Calculated properties

When Au1 H1 Pd1 in R3m, rhombohedral is calculated with r2SCAN, the K_0 is 153 GPa. We ran r²SCAN+rVV10 on C1 Y1 in C2/m, monoclinic and found that its spectral width of the hyperbolic region is 0.00 eV, its C*_ab is 5, its CIE L* is 68, its CIELAB a* is 2, its CIE b* is 5 and its plasma energy (minimum over polarisation directions) is 2.72 eV.